HoRhIn in P-62m, no. 189 was studied in PBEsol, where its density equals 10.46 g/cm³, its energy above competing phases equals -10 meV/atom and its states at Fermi level equals 0.62 per eV per atom.

InSiS3 in P-31m, no. 162 was studied in r²SCAN+rVV10, where its density equals 3.64 g/cm³, its energy above competing phases equals -1 meV/atom and its cohesive energy equals 4.06 eV/atom.